DFT results

compound  symmetry  functional  result
MgW9O24  R3  r2SCAN+U  B0 55 GPa
ilmenite CdSnO3  R-3  DFT (r2SCAN)  ΔHf -1.64 eV/atom
BaB2C2  I4/mcm  hybrid DFT (HSE06)  theoretical minimum direct band gap 0.88 eV
GaTiN2  R3m  DFT (r2SCAN)  magnetization M 0.00 μB/atom
BeNiCr2O5  Pbam  DFT (r2SCAN)  volume per atom 9.4 Å³/atom
Zn3MoO6  Pban  DFT (r2SCAN)  ρ_calc 5.32 g/cm³; decomposition energy (negative if stable) 114 meV atom⁻¹; energy of cohesion 4.44 eV/atom
Ga4Si  P2/c  DFT (r2SCAN)  magnetization M 0.00 μB/atom
CuSe4S2Br2  P-1  r2SCAN+rVV10  volume per atom 25.2 Å³/atom